Calculated properties

Formula & Space group & Case & Theory & Result \\
\hline
La4AlGa3O12 & P-1 & - & hybrid DFT (HSE06) & Debye temperature from elastic constants 539.1 K \\
Ba$_{3}$SeO$_{6}$ & R-3 & - & r2SCAN+rVV10 & electron effective mass 0.60 m0 \\
MoNi9Sb2 & P4/mmm & - & MACE-MPA-0 (machine-learned potential) & arithmetic mean of the Voigt and Reuss shear moduli 67.33 GPa; Young's modulus (Voigt–Reuss–Hill average) 178.3 GPa; elastic constant C$_{11}$ 256.8 GPa; elastic constant C$_{12}$ 134.8 GPa; elastic constant C$_{13}$ 130.2 GPa; elastic constant C$_{33}$ 223.9 GPa \\
ScAl$_{3}$BN$_{5}$ & R3m & - & PET-OMAD-S (machine-learned potential) & lowest q = 0 optical phonon frequency ν$_{opt}$ (minus sign if imaginary) -46.72 1/cm \\
RbLiPbF$_{6}$ & P312 & constrained to the RbLiGeF$_{6}$ lattice & evGW@r2SCAN & calculated E$_{g}$ 8.7 eV \\
CsRhS2 & R3m & - & HSEsol+SOC & atomic volume 22 A^3/atom \\
cesium lithium tungstate & I-4 & - & PET-OMat-S (machine-learned potential) & atomic volume 23 A^3/atom \\
palmierite-type strontium orthovanadate & - & -1.5% isotropic strain within the (0001) plane & CHGNet 0.3.0 (machine-learned potential) & energy difference ΔE with respect to the unstrained lattice 2.143 meV/atom; average in-plane stress (σ$_{xx}$ + σ$_{yy}$)/2 (tensile > 0) -1.542 GPa \\